First-principles data

- theta-Al2O3, complex of a Mg-for-Al substitution and a F-for-O substitution (Mg_Al–F_O), charge +1, spin 1/2, on the O site with 3 Al at a mean 1.83 Å and the Al site with 6 O at a mean 1.93 Å, about C1 symmetry, nucleus: O with 3 Al at 1.76 to 1.89 Å, 2.95 Å from the atom with the most spin: PBEsol on HSE06 geometries (remark: HSE06, which gave the structure, may spread the hole too far) isotropic ¹⁷O hyperfine coupling a -5.07 MHz, axial ¹⁷O hyperfine coupling b (A∥ = a + 2b) -10.2 MHz, quadrupole coupling eQVzz/h of ¹⁷O 1.70 MHz, net spin on the atom (in its Voronoi cell) 0.064 electrons
- m-HfO2, complex of a La-for-Hf substitution and an In-for-Hf substitution (La_Hf–In_Hf), charge -1, spin 1/2, about C1 symmetry, nucleus: O with 1 Hf at 2.06 Å, 1 In at 2.08 Å, 1 O at 2.12 Å and 1 La at 2.35 Å, 2.12 Å from the atom with the most spin: DD-PBE0 on HSE06 geometries (remark: this charge is never the stable one) isotropic ¹⁷O hyperfine coupling a -57.4 MHz, axial ¹⁷O hyperfine coupling b (A∥ = a + 2b) -76.1 MHz, quadrupole coupling eQVzz/h of ¹⁷O -7.19 MHz, net spin on the atom (in its Voronoi cell) 0.462 electrons
- baddeleyite (ZrO2), complex of a Sr-for-Zr substitution and a Nb-for-Zr substitution (Sr_Zr–Nb_Zr), charge -2, spin 1/2, about C1 symmetry, nucleus: O with 1 Zr at 1.99 Å, 1 Nb at 2.01 Å and 1 Sr at 2.44 Å, 2.01 Å from the atom with the most spin: r2SCAN on HSE06 geometries (remark: in a test radical the isotropic part was over 25% off the all-electron value) isotropic ¹⁷O hyperfine coupling a 0.72 MHz, axial ¹⁷O hyperfine coupling b (A∥ = a + 2b) -3.48 MHz
- B1 MgO, complex of a missing Mg atom and a N-for-O substitution (v_Mg–N_O), charge +1, spin 1, about Cs symmetry, nucleus: O with 6 Mg at 2.09 to 2.18 Å, 2.81 Å from the atom with the most spin, mean of 2 alike: DD-PBE0 on HSE06 geometries isotropic ¹⁷O hyperfine coupling a -1.06 MHz, axial ¹⁷O hyperfine coupling b (A∥ = a + 2b) -1.67 MHz, quadrupole coupling eQVzz/h of ¹⁷O 0.56 MHz, net spin on the atom (in its Voronoi cell) 0.016 electrons
- β-Ga2O3 [C2/m], complex of a missing O atom and a Ca-for-Ga substitution (v_O–Ca_Ga), charge +3, spin 1, on the Ga site with 4 O at a mean 1.84 Å and the O site with 3 Ga at a mean 1.91 Å, about C1 symmetry, nucleus: O with 3 Ga at 1.85 to 1.98 Å, 2.59 Å from the atom with the most spin: r2SCAN on HSE06 geometries (remark: in a test radical the isotropic part was over 25% off the all-electron value) isotropic ¹⁷O hyperfine coupling a -15.0 MHz, axial ¹⁷O hyperfine coupling b (A∥ = a + 2b) -11.8 MHz
- ordered Hf0.5Zr0.5O2 [Pc], complex of a Ta-for-Hf substitution and a Sc-for-Hf substitution (Ta_Hf–Sc_Hf), polar orthorhombic phase, Hf and Zr in alternate (001) planes, charge +1, spin 1/2, about C1 symmetry, nucleus: O with 1 Sc at 2.16 Å, 1 Hf at 2.25 Å and 1 Zr at 2.27 Å, with the most spin: r2SCAN on HSE06 geometries (remark: in a test radical the isotropic part was over 25% off the all-electron value) isotropic ¹⁷O hyperfine coupling a -84.9 MHz, axial ¹⁷O hyperfine coupling b (A∥ = a + 2b) -106 MHz